crystal & symmetry & theory & electron band mass [mₑ] \\
\hline
monoclinic GeSiN2O & Cm & DFT (PBE) & 0.45 \\